calcium indium nitride (Ca4In2N) (space group I41/amd) by PBE+D3 => density of states N(E) averaged over approximately E_F ± 0.4 eV 0.304 states/eV per atom
HfTaTe4 (space group P-3m1) by GGA-PBE => density of states N(E) averaged over approximately E_F ± 0.4 eV 0.451 states/eV per atom